monoclinic HfO2 (P21/c), defect pair of a F-for-O substitution and a Nb-for-Hf substitution, charge +1, spin 1/2, on the O site with 3 Hf at a mean 2.08 Å, about C1 symmetry, nucleus: F with 2 Hf at 2.13 to 2.25 Å and 1 Nb at 2.22 Å, part of the defect, 2.22 Å from the atom with the most spin | DD-PBE0 on HSE06 geometries | isotropic ¹⁹F hyperfine coupling a: 6.22 MHz | axial ¹⁹F hyperfine coupling b (A∥ = a + 2b): 22.9 MHz | net spin on the atom (in its Voronoi cell): 0.034 electrons